formula & symmetry & case & theory & result \\
\hline
magnesium zinc oxide Mg$_5$ZnO$_6$ & P$\bar{3}$m1, no. 164 & - & DFT-PBEsol & wavenumber of the lowest-lying optical phonon at the Brillouin zone centre (negative if imaginary) 102.4 cm-1; directionally averaged lattice thermal conductivity κ$_L$ at 300 K 14.31 W/m-K; lattice contribution to the thermal conductivity normal to the c axis at 300 K 17.33 W/m-K; c-axis lattice thermal conductivity at 300 K 8.269 W/m-K; direction-averaged lattice contribution to the thermal conductivity at 300 K with every element isotopically pure 15.10 W/m-K \\
Fe4Al3 & I4/mmm & +4.5% uniaxial strain along [001], other dimensions held & PET-OMat-S (machine-learned potential) & wavenumber of the lowest-lying optical phonon at the Brillouin zone centre (negative if imaginary) 109.0 cm-1 \\
CaZr2Ir2 & I4/mmm & -3% biaxial strain in the (001) plane & PET-OMAD-S (machine-learned potential) & wavenumber of the lowest-lying optical phonon at the Brillouin zone centre (negative if imaginary) 100.2 cm-1 \\
Ag5Cu3 & P4/mmm & - & EAM (force field) & wavenumber of the lowest-lying optical phonon at the Brillouin zone centre (negative if imaginary) 51.25 cm-1 \\